Calculated properties

- wurtzite AlN in P63mc, Ca on Al's site next to Hf on Al's site, charge -1, spin 1/2, about C1 symmetry, nucleus: Al with 4 N at 1.84 to 1.93 Å, 3.07 Å from the atom with the most spin: PBEsol on HSE06 geometries quadrupole coupling eQVzz/h of ²⁷Al -3.66 MHz, net spin on the atom (in its Voronoi cell) 0.101 electrons
- zircon-type ZrSiO₄, complex of an aluminum-for-silicon substitution and an yttrium-for-zirconium substitution (AlSi–YZr), charge -1, spin 1/2, about Cs symmetry, nucleus: Al with 4 O at 1.70 to 1.80 Å, part of the defect, 1.8 Å from the atom with the most spin: DD-PBE0 on HSE06 geometries (remark: the sign means little, as η is near 1) quadrupole coupling eQVzz/h of ²⁷Al -13.4 MHz
- α-Al₂O₃ in R-3c, no. 167, complex of a calcium-for-aluminum substitution and a calcium-for-aluminum substitution (CaAl–CaAl), charge -1, spin 1/2, about C1 symmetry, nucleus: Al with 6 O at 1.84 to 1.99 Å, 1.85 Å from the atom with the most spin: DD-PBE0 on HSE06 geometries quadrupole coupling eQVzz/h of ²⁷Al 2.74 MHz, net spin on the atom (in its Voronoi cell) -0.002 electrons
- HfZrO₄ in Pc, no. 7, complex of an aluminum-for-hafnium substitution and an yttrium-for-hafnium substitution (AlHf–YHf), polar orthorhombic phase, Hf and Zr in alternate (001) planes, charge -1, spin 1/2, about C1 symmetry, nucleus: Al with 6 O at 1.90 to 2.01 Å, part of the defect, 1.9 Å from the atom with the most spin: r2SCAN on HSE06 geometries (remark: this charge is never the stable one) quadrupole coupling eQVzz/h of ²⁷Al -4.06 MHz, net spin on the atom (in its Voronoi cell) -0.010 electrons